optB88-vdW//rev-vdW-DF2 gives I abstraction by adsorbed Al(CH$_{3}$CH(CH$_{2}$)CH$_{3}$)3 from CuI* on Al/Cu-terminated η2-CuAl(001) (lattice axes ordered b < c < a), forming Al(CH$_{3}$CH(CH$_{2}$)CH$_{3}$)3I* and Cu* (remark: the same calculation in rev-vdW-DF2 missed its lab check; a pose with a barely broken bond is lower; only an estimate, as no saddle converged) a barrier height from the separately adsorbed reactants of 0.60 eV.